{"formula": "Cs₃BAs₂", "sg": "C2/c, #15", "xc": "hybrid DFT (HSE06)", "volume per atom [Å^3/atom]": 40}
{"formula": "Nb6FeRu", "sg": "Pm-3", "xc": "DFT (PBEsol)", "volume per atom [Å^3/atom]": 16}
{"formula": "HfTa₄Nb₅", "sg": "P4/mmm, #123", "xc": "DFT (PBEsol)", "volume per atom [Å^3/atom]": 18}
{"formula": "YScC3N6", "sg": "Cm", "xc": "DFT (PBEsol)", "volume per atom [Å^3/atom]": 12}